When O on the Ru(0001)-supported Cu monolayer with an interlayer of Rh (slab strained by +3%) is calculated with HSE06 (VASP), the differential adsorption energy of oxygen on going from 1/2 to 1 monolayer is 0.8 eV.

When the Si atom jump along Si(0)–Si(2+)–O (entry 7, d(Si–Si) = 2.40 Å, θ(Si–O–Si) = 136°) in Si(001)/SiO2 interface model A is calculated with HSE06 hybrid DFT, the formation energy referenced to the atom in crystalline Si is 3.24 eV, the energy after the jump minus energy before is -0.330 eV and the activation energy for migration is 0.83 eV.

We ran a tunnelling model on HSE06 + SOC on the Sb-for-Ge substitution at plane 4, site 3 (1 Ge + 3 Si coordination) in a-Ti0.50(Si,Ge)0.50-on-Si0.5Ge0.5 contact sample 4 and found that its log₁₀ of the contact resistance-area product in Ω·cm² is -9.32.

When O adsorbed on monolayer Ru on Re(0001) is calculated with the mean of r²SCAN and BEEF-vdW, the energy of adsorption of oxygen at 1/4 ML surface coverage is -2.96 eV, the adsorption energy of oxygen on increasing the coverage from 1/4 to 1/2 ML is -2.24 eV, the differential adsorption energy of oxygen on going from 1/2 to 1 monolayer is -1.77 eV, the work function change at 1/4 ML is 0.54 eV, the O–surface stretching frequency at 1/4 ML is 478 1/cm and the energy change ΔE for reversing the order of the top two layers beneath an oxygen adlayer is -0.10 eV atom⁻¹.

We ran r²SCAN (our DFT code, on a learned potential's structure, mesh ang: 32) on the tungsten Σ = 3 (111) boundary with one compressed-site vacancy per 2-fold supercell and found that its average segregation energy per defect is -2.48 eV.

We ran HSE06 hybrid DFT on As migration along the Si⁰–Si²⁺–O path at the Si(001)/SiO2 interface under -1.2% strain (model A, entry 32, Si–Si distance 2.36 Å, Si–O–Si angle 142°) and found that its formation energy referenced to the atom in crystalline Si is 2.67 eV, its energy after the jump minus energy before is 0.290 eV and its activation energy for migration is 0.66 eV.

When a (10-14) grain boundary in Ru with O in hole 1 and C for its roomy atom and S for its tight atom is calculated with r²SCAN (CP2K, on a learned potential's structure, mesh ang: 28, transmission mesh ang: 130), the grain boundary specific resistivity is 0.934 fΩ m².

When a Σ5(310) Cu grain boundary with O at interstitial sites 1, 2 and 3 is calculated with r²SCAN (VASP, on a learned potential's structure, coarse mesh), the average segregation energy per defect is -1.20 eV.

When substitutional Sb on Si site 4 of plane 3, with 4 Si nearest neighbors, in sample 15 of an amorphous Ti0.50Si0.50 contact to Si is calculated with HSE06 + SOC, the energy of segregation from the bulk is -0.79 eV and the change in n-type Schottky barrier height is -0.520 eV.

We ran r²SCAN (our DFT code, unrelaxed, cells: 4, k points: 2) on an amorphous Ti0.50(Si,Ge)0.50 contact on Si0.5Ge0.5 (sample 10) with the Ge atom at site 2 of layer 1 (coordinated to 3 Ti, 2 Ge and 1 Si) replaced by Al and found that its energy of segregation from the bulk is -0.17 eV and its change in n-type Schottky barrier height is 0.120 eV.

We ran r²SCAN (our DFT code, on VASP's structure) on Al for Si in plane 5 (site 3, with 4 Si as neighbours) at a contact of amorphous Ti0.50Si0.50 on Si, wide sample 3 and found that its energy of segregation from the bulk is -0.75 eV and its change in n-type Schottky barrier height is 0.377 eV.

We ran r²SCAN (our DFT code, on a learned potential's structure, grain ang: 18, mesh ang: 32, relaxed ang: 11) on the Σ3(111) grain boundary of molybdenum with solute S in interstice 1 and found that its average segregation energy per defect is -2.22 eV and its γ_GB is -0.0400 J m⁻².

We ran ωB97M-V (Psi4, def2-TZVPD, basis: jun-cc-pV(Q+d)Z) on the F3Si–OCF3 species and found that its ΔE_r (reaction with F atom) is -1.213 eV.

We ran r²SCAN (VASP, free layers: 2, k points: 12, layers: 4) on oxygen on a monolayer of Tc on Pd(111) at +1.7% strain and found that its energy of adsorption of oxygen at 1/4 ML surface coverage is -4.22 eV and its adsorption energy of oxygen on increasing the coverage from 1/4 to 1/2 ML is -3.70 eV.

When O/Os(1 ML)/Au(111) (ε = -1%) is calculated with r²SCAN (VASP, free layers: 2, k points: 12, layers: 4), the energy of adsorption of oxygen at 1/4 ML surface coverage is -4.00 eV.

When H hopping along As(for O)-Si⁴⁺-CH2(for O) in amorphous SiO2, model E (around 31: Si-O-Si 120° and 120°) is calculated with r²SCAN (VASP, relaxed, arrangements: 3, force limit: 0.015), the formation energy referenced to the atom in crystalline Si is -2.40 eV.

We ran kinetic Monte Carlo on the mean of r²SCAN and BEEF-vdW on oxygen adsorbed on Re(0001) after dosing 3 L O2 at 200 K (remark: a saddle wasn't confirmed) and found that its O coverage is 0.54 ML.

When B migration along the Si⁰-Si³⁺-O path at the Si(110)/SiO2 interface (model E, entry 2, Si-Si bond length 2.30 Å, Si-O-Si angle 121°) in the +1 charge state is calculated with HSE06 hybrid DFT, the ΔE_f referenced to the atom in the Si crystal and the host at the same charge q is 1.29 eV, the energy after the jump minus energy before is 0.300 eV and the activation energy for migration is 1.85 eV.

When oxygen adsorbed on Rh(111) after dosing 1000 L O2 at 250 K is calculated with the mean of r²SCAN and BEEF-vdW, the differential E_ads(O) at final coverage is -1.39 eV and the mean adsorption energy of oxygen is -1.69 eV.

When Si-site S at the junction of amorphous Ti0.50Si0.50 with Si (sample no. 11, layer 2, site no. 1, local environment: 1 Ti, 4 Si) is calculated with a tunnelling model on HSE06 + SOC, the log₁₀ of the contact resistance-area product in Ω·cm² is -9.16.

We ran RPA (VASP, free layers: 2, k points: 16, layers: 4) on O adsorbed on monolayer Al on Os/Pd(111) and found that its differential adsorption energy of oxygen on going from 1/2 to 1 monolayer is -5.31 eV.

When a Σ = 13 (510) molybdenum grain boundary with C in place of the tightly packed Mo atom is calculated with r2SCAN meta-GGA, the average segregation energy per defect is -1.45 eV, the γ_GB is 1.03 J m⁻² and the excess volume per unit grain boundary area is 0.489 Å.

When S for Si in plane 2 (site 4, with 1 Co and 4 Si as neighbours) at a contact of amorphous Co0.50Si0.50 on Si, sample 2 is calculated with a tunnelling model on HSE06 + SOC, the log₁₀ of the contact resistance-area product in Ω·cm² is -9.27.

We ran r²SCAN (VASP, on a learned potential's structure, cutoff ev: 450, mesh ang: 32) on a Σ27(115) grain boundary in Ir with B in hole 1 and S for its roomy atom and Si for its tight atom and found that its average segregation energy per defect is -1.69 eV and its γ_GB is -0.37 J m⁻².

When a Σ5(310) grain boundary in W with O in hole 1 is calculated with r²SCAN (our DFT code, on a learned potential's structure, grain ang: 16, mesh ang: 40, relaxed ang: 11), the average segregation energy per defect is -3.35 eV.

When O adsorbed on monolayer Tc on Pt/Pd(111) is calculated with the mean of r²SCAN and BEEF-vdW, the energy of adsorption of oxygen at 1/4 ML surface coverage is -3.83 eV, the adsorption energy of oxygen on increasing the coverage from 1/4 to 1/2 ML is -3.39 eV, the differential adsorption energy of oxygen on going from 1/2 to 1 monolayer is -3.03 eV, the work function change at 1/4 ML is -0.04 eV, the O–surface stretching frequency at 1/4 ML is 469 1/cm and the energy change ΔE for reversing the order of the top two layers beneath an oxygen adlayer is 0.92 eV atom⁻¹.

We ran r2SCAN meta-GGA on the As-for-Ge substitution at plane 5, site 3 (2 Ge + 2 Si coordination) in a-Ti0.50(Si,Ge)0.50-on-Si0.5Ge0.5 contact sample 22 and found that its volume change on adding the dopant is 1.71 Å³, its remaining energy difference once the dopant is removed is 0.00079 eV and its abs(ΔV) remaining after removal of the dopant is 0.40 Å³.

When oxygen adsorbed on Ni(111) after dosing 10 L O2 at 300 K is calculated with kinetic Monte Carlo on the mean of r²SCAN and BEEF-vdW (remark: a bulk oxide is more stable), the O coverage is 0.40 ML.

We ran LDA (SIESTA, on a learned potential's structure, single-ζ) on a Σ9(221) coincidence-site-lattice boundary in copper hosting carbon in interstitial cavity no. 1 and found that its grain boundary specific resistivity is 0.521 fΩ m².

We ran the mean of r²SCAN and BEEF-vdW on O* on Os_ML/Ir/Os(0001) and found that its differential adsorption energy of oxygen on going from 1/2 to 1 monolayer is -1.56 eV and its energy change ΔE for reversing the order of the top two layers beneath an oxygen adlayer is 0.044 eV atom⁻¹.

When O/Pd(1 ML)/Ru(0001) (ε = -1.3%) is calculated with the mean of r²SCAN and BEEF-vdW, the energy of adsorption of oxygen at 1/4 ML surface coverage is -0.69 eV, the adsorption energy of oxygen on increasing the coverage from 1/4 to 1/2 ML is 0 eV, the differential adsorption energy of oxygen on going from 1/2 to 1 monolayer is 1.31 eV, the work function change at 1/4 ML is 0.99 eV, the O–surface stretching frequency at 1/4 ML is 461 1/cm and the energy change ΔE for reversing the order of the top two layers beneath an oxygen adlayer is -0.17 eV atom⁻¹.

When Si-site P at the junction of amorphous Ni0.50Si0.50 with Si (sample no. 3, layer 1, site no. 4, local environment: 1 Ni, 4 Si) is calculated with r2SCAN meta-GGA, the volume change on adding the dopant is -1.31 Å³, the remaining energy difference once the dopant is removed is 0.0010 eV and the abs(ΔV) remaining after removal of the dopant is 0.063 Å³.